First-principles data

Within DD-PBE0 on r2SCAN geometries, an extra Ni atom in amorphous AlN (charge +1, mean over cells) (remark: not checked against measurements; a learned potential made the glass; a lower path may be missing) is found to have a ΔE‡ for 10 Å migration from the lowest-energy site of 2.55 eV. The reaction Ta-N-H* + AlMe3 → Ta-N-AlMe2* + CH4 (next cycle's ligand exchange; following N-H* + TaCl5 → N-TaCl4* + HCl and then N-TaCl4* + NH3 → N-TaCl3(NH2)* + HCl and then N-TaCl3(NH2)* + NH3 → N-TaCl2(NH2)2* + HCl and then N-TaCl2(NH2)2* + NH3 → N-TaCl(NH2)3* + HCl and then N-TaCl(NH2)3* + NH3 → N-Ta(NH2)4* + HCl; the grafted Ta is bonded to one NH of the surface) on β-phase Si3N4(0001) at coverages of 6.0 NH2 nm⁻² and 6.0 NH nm⁻² (simulation cell of area 1.50 nm²) was studied in transition-state theory on r2SCAN+rVV10 (remark: this method missed its lab check on barriers), where its base-10 logarithm of the forward reaction rate (s⁻¹ per vacant site) for the gaseous reactant at 1 Torr and 400 °C equals 2.9, its log10 of k in s⁻¹ for the step from an intermediate over the barrier at 100 °C equals -0.8, its log10 of k in s⁻¹ for the step from an intermediate over the barrier at 200 °C equals 2.2, its log10 of k in s⁻¹ for the step from an intermediate over the barrier at 300 °C equals 4.1 and its log10 of k in s⁻¹ for the step from an intermediate over the barrier at 400 °C equals 5.5. Ti on Hf's site next to interstitial H in monoclinic HfO2 in P21/c (net spin 1 μB at charge 0 and 0 μB at charge -1, in a metastable form at charge 0) was studied in r2SCAN meta-GGA (remark: one charge is never the lowest (negative U); one vibration describes it poorly; from an extrapolated curve; such barriers missed their lab check, and real ones can be far lower), where its ΔE_b for electron capture, q = 0 (classical, from potential energy curves along the configuration coordinate) equals 0.98 eV and its Marcus activation energy for electron capture by the defect in charge state 0 equals 0.17 eV. the third transition state in the aqueous cleavage of the Ge-Ge bond of Ge(OGeH3)3-GeH3 (a cluster model of germanium under its native oxide) by HF2⁻ (3 further explicit waters, etchant at 1 mol/L, associative path; at this point: H transfer) was studied in B3LYP-D4/C-PCM, where its d(Ge–Ge) for the bond to the leaving group equals 4.538 Å and its magnitude of the unstable-mode frequency equals 420 1/cm. the gas-phase oxygen transfer Rh(hfac)(CO)2 + N2O → RhO(hfac)(CO)2 + N2 (hfac: hexafluoroacetylacetonate) was studied in ωB97M-V//ωB97X-D3(BJ), where its Eckart transmission coefficient κ at 100 °C (highest TS, triplet pathway) equals 1.3, its Eckart transmission coefficient κ at 200 °C (highest TS, triplet pathway) equals 1.2, its Eckart transmission coefficient κ at 300 °C (highest TS, triplet pathway) equals 1.1 and its Eckart transmission coefficient κ at 400 °C (highest TS, triplet pathway) equals 1.1. The band of the symmetric C-H stretch of CH3 bonded to N (6 modes per cell) at the reacting site after the step Hf(NMe2)4 → Hf(NMe2)3* + NMe2* on uncovered AlN(10-10) (simulation cell of 0.9 nm²) was studied in r2SCAN+rVV10 (remark: not checked against measurements; the product may have lower forms), where its infrared band strength per cell for out-of-plane polarisation equals 98 km/mol. Ta randomly substituted for W in W in Im-3m (c = 25.0/100 per lattice site, no phonons, direction-averaged) was studied in PBEsol + Kubo-Greenwood (remark: the extrapolation to zero broadening is over 20% unsure; spin-orbit coupling, which is left out, would probably raise it), where its residual electrical resistivity equals 5.8 μΩ·cm and its ρ_res/c (c = defect concentration) equals 0.23 μΩ cm per % of sites. Within rev-vdW-DF2//r2SCAN+rVV10, the reaction O-W(NtBu)2(NMe2)* → O-WH(NtBu)2* + MeN=CH2 (β-hydride elimination; following O-H* + W(NtBu)2(NMe2)2 → O-W(NtBu)2(NMe2)* + HNMe2; the grafted W is bonded to one O of the surface) on (101) surface of α-cristobalite SiO2 with 4.9 Q³ silanols per nm² (simulation cell of area 1.63 nm²) (remark: not checked against measurements) is found to have a barrier height ΔE‡ of 2.24 eV and a reverse barrier from the adsorbed products of 0.63 eV. The C–N complex (C_i–N_Si) in Si (spin-polarized, total moment 1 μB at charge state 0 and 0 μB at charge state -1) was studied in HSE06 hybrid DFT (remark: such energies were too low in their lab check), where its optical ionization energy (vertical) for electron detrapping from charge -1 equals 0.33 eV, its vertical transition energy for radiative hole capture, initial charge state -1 equals 0.81 eV and its optical ionization energy (vertical) for hole detrapping from charge 0 equals 1.14 eV. Within HISS, a Si vacancy near the interface of HfO2/SiO2 on Si(001) (3.0 Å into the Si from interface 1, the upper (001) face of Si against SiO2, at a site bonded to 4 Si) (remark: one site in one model; a nearby site is lower; a lower state of another sort isn't counted; not converged with the cell's size; the same calculation in HSE06 missed its lab check) is found to have an ε(+1/0) − E_VBM, Si of 0.42 eV. Within RPBE, B diffusion along the coincidence interface of Rh(111) with β-Si3N4(0001) (matched at 25:3 surface cells, rotated by 30°, Si3N4 strained by 2% and 2%) (remark: the same calculation in r2SCAN missed its lab check; an idealized interface) is found to have a boron interstitial migration energy in the [-101] direction of 1.34 eV and a boron interstitial migration energy in the [1-21] direction of 1.34 eV. The vacancy–B complex (V_C–B_C) in 3C-SiC in F-43m (3C polytype, charge 0, spin 1/2, about Cs symmetry, nucleus: Si with 2 C at 1.86 to 1.87 Å and 1 B at 1.92 Å, 3.0 Å from the atom with the most spin) was studied in PBEsol on HSE06 geometries (remark: not a gapped ground state in this method), where its Voronoi spin population of the atom equals 0.063 electrons. Within RPBE//rev-vdW-DF2, the reaction NbH3Cp2(g) + 2 SiHCl3(g) + 3/2 H2(g) → NbSi2(s) + 2 CpH(g) + 6 HCl(g) (remark: this method missed its lab check, putting depositions too far uphill) is found to have a ΔE_elec of reaction of 3.46 eV, a free energy of reaction, ΔG_r, at 200 °C and a partial pressure of 1 bar for each gas of 1.05 eV, a free energy of reaction, ΔG_r, at 300 °C and a partial pressure of 1 bar for each gas of 0.54 eV and a free energy of reaction, ΔG_r, at 400 °C and a partial pressure of 1 bar for each gas of 0.04 eV. Within r2SCAN meta-GGA, a SnS-type SnSiSeTe monolayer in which Si and Se sit on the upper side and Sn and Te on the lower side (optimized after seeding polar displacements) (remark: not checked against measurements; another form is lower than the polar one) is found to have a VB edge position relative to E_vac on the upper side of -5.446 eV and a conduction band edge E_c relative to the vacuum level on the upper side of -4.322 eV. One Kr atom in amorphous-phase Sc2O3 (at rest in the lowest-energy site of one cell, centered 0.8 Å from the nearest atom of the pristine glass, shortest contact Kr–O 2.69 Å) was studied in r2SCAN+rVV10 (remark: a learned potential made the glass; bonds of the glass change), where its ω_harm of the guest (highest mode, fixed host) equals 200 1/cm, its harmonic vibrational frequency of the guest's 2nd highest mode with the glass atoms frozen equals 150 1/cm and its harmonic vibrational frequency of the guest's 3rd highest mode with the glass atoms frozen equals 120 1/cm. The Si–Cu complex (Si_Zn–Cu_Zn) in ZnO (charge +2, C1 symmetry, local vibrational mode: the highest of 4, mainly a stretch of O-Si) was studied in RPBE at r2SCAN's lattice (remark: its lab check passed, but had no case like this), where its harmonic vibrational wavenumber equals 874 1/cm. Within r2SCAN meta-GGA, the N–Ga complex (N_As–Ga_As) in GaAs (charge -1, Cs symmetry, local vibrational mode: the 3rd highest of 3) (remark: the cell may be too small) is found to have a fraction of the mode's kinetic energy localized on the defect's N atom of 0.94, a fraction of the mode's kinetic energy on a Ga atom 2.08 Å from the defect's N atom of 0.02 and a displacement angle θ relative to ⟨111⟩ (defect N) of 23 deg. Within PBEsol + harmonic transition-state theory on rescaled r2SCAN geometries and vibrations, interstitial Ar (Ar_i) diffusion in MoN in Pnma (in its stable configuration Ar displaces N and occupies its site, along [010], where diffusion is fastest) (remark: not checked against measurements; the small cell strains the interstitial, raising its energy; the barrier along one axis is at rougher settings; one hop wasn't confirmed by a DFT saddle, so a barrier may be higher; most of the impurity would be trapped at vacancies, so a measured diffusivity would be lower) is found to have a log₁₀[D(100 °C)/(m² s⁻¹)] of -42.5, a log₁₀[D(400 °C)/(m² s⁻¹)] of -26.8, a log₁₀[D(800 °C)/(m² s⁻¹)] of -19.6, an apparent activation energy of the diffusion coefficient at 400 °C of 2.60 eV and a log10 of the diffusion pre-exponential factor D_0 (m²/s) at 400 °C of -7.3. Within r2SCAN meta-GGA, an O atom (bonded to 2 Ga and 1 Zn; 3.09 Å from the defect) at interstitial H (charge -1; as H on metal; nearest metals Ga at 1.6 Å, Ga at 2.7 Å, Ga at 3.2 Å, Ga at 3.2 Å and Zn at 3.4 Å) in non-crystalline Ga-Zn oxide of metal composition Ga:Zn = 5:1 (remark: such values missed their lab check; a learned potential made the glass; usually not the lowest form at this charge; includes a lasting rearrangement of the glass) is found to have a ¹⁷O quadrupole coupling C_Q (eQV_zz/h) of 6.13 MHz and a quadrupole asymmetry parameter η of 0.62. HCOO on Cp-precovered Ru(10-15) (1.8 Cp/nm²) (A = 1.69 nm²) was studied in rev-vdW-DF2, where its minimum adsorbate–surface O–Ru distance equals 2.09 Å, its internal O-C bond length of the adsorbate equals 1.27 Å and its internal C-H bond length of the adsorbate equals 1.11 Å. The band of the rock of CH3 bonded to three Mo (the lower in wavenumber of 2 such; one mode per cell) at the reacting site after the step Pt(MeCp)Me3 → Pt(MeCp)Me2* + Me* on bare molybdenum (110) substrate (simulation cell of 1.1 nm²) was studied in DFT (PBEsol) (remark: such values missed their lab check in r2SCAN+rVV10; other bonds also changed, which the equation doesn't show; the product may have lower forms), where its ω_harm equals 447 1/cm. A vacancy of Ti in anatase TiO2 in I41/amd (net spin 2 μB at charge 0 and 1 μB at charge -1, in a metastable form at charge -1) was studied in r2SCAN meta-GGA (remark: one charge is never the lowest (negative U)), where its configuration coordinate displacement ΔQ for the 0/-1 transition equals 3.54 amu^½ Å and its max. atomic displacement, 0/-1 equals 0.45 Å. A surface Zr atom (bonded to 6 O, and to O of the adsorbate; 1.4 Å below the adsorbate-free surface's top heavy atom; one of 3 alike) beside intact adsorbed dicobalt hexacarbonyl tert-butylacetylene on bare monoclinic-phase ZrO2 (-111) substrate (coverage = 0.75/nm2) was studied in r2SCAN ΔSCF on r2SCAN+rVV10 geometries (remark: its lab check passed, but had no case like this; at best metastable, as a reacted form is lower; less sure for a transition metal in a compound), where its initial-state Zr 3d5/2 chemical shift referenced to the substrate signal equals 0.05 eV. A Pt atom occupying a Be lattice site (Pt_Be) in wurtzite BeO in P6_3mc was studied in HSE06 hybrid DFT (remark: spin-orbit coupling matters here, and is left out; less sure for a partly filled d or f shell; the host's gap may be too narrow), where its (-1/-2) thermodynamic transition level above the valence band edge equals 5.89 eV, its (-1/-2) thermodynamic transition level below the conduction band edge equals 3.68 eV, its (-2/-4) thermodynamic transition level above the valence band edge equals 8.21 eV and its (-2/-4) thermodynamic transition level below the conduction band edge equals 1.36 eV. Within G0W0@ωB97X-D3(BJ)//ωB97X-D3(BJ), gaseous BH(NEt2) (name: (diethylamido)hydridoboron) (remark: not checked against measurements) is found to have a BE of occupied level 13 (levels counted from the highest, degeneracies grouped) of 20.0 eV, a BE of occupied level 14 (levels counted from the highest, degeneracies grouped) of 21.2 eV, a BE of occupied level 15 (levels counted from the highest, degeneracies grouped) of 23.5 eV, a BE of occupied level 16 (levels counted from the highest, degeneracies grouped) of 24.7 eV and a BE of occupied level 17 (levels counted from the highest, degeneracies grouped) of 28.3 eV. Within PBEsol + harmonic transition-state theory on rescaled r2SCAN geometries and vibrations, interstitial S (S_i) diffusion in Ni3Si in Pm-3m (remark: not checked against measurements; the small cell strains the interstitial, raising its energy; the small cell strains the saddle, raising its energy; one hop wasn't confirmed by a DFT saddle, so a barrier may be higher; most of the impurity would be trapped at vacancies, so a measured diffusivity would be lower) is found to have a log₁₀[D(100 °C)/(m² s⁻¹)] of -13.0, a log₁₀[D(400 °C)/(m² s⁻¹)] of -10.2, a log₁₀[D(800 °C)/(m² s⁻¹)] of -9.0, an apparent activation energy of the diffusion coefficient at 400 °C of 0.44 eV and a log10 of the diffusion pre-exponential factor D_0 (m²/s) at 400 °C of -6.9. Within HSE06 hybrid DFT, La on Hf's site next to P on Si's site in HfSiO4 in I41/amd (charge -1, spin 1/2, about C1 symmetry, nucleus: O with 1 P at 1.61 Å and 2 Hf at 2.18 to 2.30 Å, 1.61 Å from the atom with the most spin) (remark: this charge is never the stable one) is found to have a N_p↑ − N_p↓ in the atom's PAW sphere of 0.027 electrons. Within PBEsol ΔSCF on r2SCAN+rVV10 geometries, a Zr atom (bonded to 4 Cl, and to Ge of the surface) of intact adsorbed ZrCl4 on clean (100) surface of germanium with p(2×2) ordering of buckled dimers (coverage = 0.78/nm2) (remark: not checked against measurements; less sure, as electrons probably drifted into a level that the hole pulls down; less sure for a transition metal in a compound) is found to have a zirconium 3d5/2 core-electron binding energy shift (ΔCEBE) from Zr bonded to 4 Cl in gaseous ZrCl4 of -3.11 eV. Within HSE06 on r2SCAN+rVV10 geometries, ZrO2 in the tetragonal P42/nmc phase with 6.25% aluminum and 6.25% vanadium substitution on the cation sublattice (stress-free, Zr28Al2V2O64 SQS supercell, one configuration) (remark: the same calculation in r2SCAN+rVV10 missed its lab check; the tetragonal cell is distorted, and is tetragonal only on average) is found to have a ΔE relative to the monoclinic phase of 8.2 meV per formula unit. An O atom (bonded to 3 In and 1 Ga; 3.36 Å from the defect) at interstitial H (charge -1; as a hydroxyl; nearest metals In at 2.4 Å, Ga at 2.5 Å, In at 2.8 Å, In at 2.8 Å and In at 3.2 Å) in amorphous multicomponent oxide with In, Ga and Zn cations in a mole ratio of 2:1:1 was studied in HSE06 on r2SCAN geometries (remark: such values missed their lab check; a learned potential made the glass; it may ionize in a larger cell; metals trap two of the electrons, and in HSE06 such forms are almost never as stable as charge +1; includes a lasting rearrangement of the glass), where its ¹⁷O quadrupole coupling C_Q (eQV_zz/h) equals 2.25 MHz. Y-doped Cu(111)/bcc Ta(110) coincidence interface (areal solute density 1/0.78 nm⁻², commensurate 14:10 surface cells, θ = 10.2°, ε(Ta) = 3.1%, -2.7%) was studied in r2SCAN meta-GGA (remark: this method missed its lab check; an idealized interface, with no sites tried inside the Ta; the conductor would break within itself first), where its Rice-Wang change in work of separation per solute atom, solute on the Ta fracture surface (negative if embrittling) equals -0.72 eV and its change in the Griffith work of interfacial separation due to the solute (solute on the Ta fracture surface) equals -0.15 J/m². An O atom (bonded to 1 In, 2 Ga and 1 Zn; 3.16 Å from the defect) at an O vacancy holding one H (charge +1; as H on metal; the missing O was bonded to 1 In and 2 Ga; nearest metals Ga at 1.8 Å, Ga at 1.9 Å, In at 2.4 Å, Ga at 3.2 Å and Ga at 3.5 Å) in amorphous multicomponent oxide with In, Ga and Zn cations in a mole ratio of 1:4:1 was studied in r2SCAN meta-GGA (remark: not checked against measurements; a learned potential made the glass; without the cell's charged background, about 0.2 eV higher per unit of positive charge; with the core hole its sign may differ), where its ΔE_B(O 1s, initial state) with respect to the pristine-film O average equals 0.49 eV and its initial-state chemical shift of the O 1s XPS binding energy from the same atom's defect-free value equals 0.15 eV.